Calculated properties

Ti3AuN2 (P63/mmc) / DFT-PBEsol / electronic density of states near the Fermi level (within about 0.4 eV): 0.573 states/eV per atom / polycrystalline shear modulus in the Voigt-Reuss-Hill approximation: 94.66 GPa / polycrystalline Young's modulus (Hill): 247.8 GPa / elastic tensor component C11: 352.4 GPa / elastic tensor component C12: 127.6 GPa / elastic tensor component C13: 162.5 GPa